{"formula": "O vacancy–NH complex near the amorphous SiO2/amorphous InGaZnO4 interface (model 2)", "case": "2.3 Å deep in a-InGaZnO4, measured from interface 1", "xc": "DFT-HSE06", "remark": "one site in one model; the passivant doesn't stay bonded at the defect; the defect moves or rebonds away from this site; this method missed its lab check", "14N isotropic hyperfine interaction at the main spin-bearing atom, charge state +5 [MHz]": 42.3}
{"formula": "near-interface V_Ga, fully strained (pseudomorphic) Al0.5Ga0.5N on GaN(0001)", "case": "d = 6.0 Å into Al0.5Ga0.5N from interface 2, (000-1) N-face of GaN abutting Al0.5Ga0.5N, NN: 4 N", "xc": "DFT-HSE06", "remark": "one site in one model; the defect moves or rebonds away from this site; this method missed its lab check", "14N isotropic hyperfine interaction at the main spin-bearing atom, charge state +4 [MHz]": 28.1}
{"formula": "N on O's site near the interface of SiO2 on the polar faces of Al0.25Ga0.75N", "case": "2.2 Å into the amorphous SiO2 from interface 1, the metal face, (0001), of Al0.25Ga0.75N against SiO2, at a site bonded to 2 Si", "xc": "DFT-HSE06", "remark": "one site in one model; this method missed its lab check", "14N isotropic hyperfine interaction at the main spin-bearing atom, charge state +2 [MHz]": 28.9}
{"formula": "N on O's site near the interface of amorphous HfO2 on amorphous InGaZn4O7", "case": "0.2 Å into the amorphous InGaZn4O7 from interface 2, at a site bonded to 2 Hf + 1 Zn", "xc": "DFT-HSE06", "remark": "one site in one model; this method missed its lab check", "14N isotropic hyperfine interaction at the main spin-bearing atom, charge state +4 [MHz]": 35.6}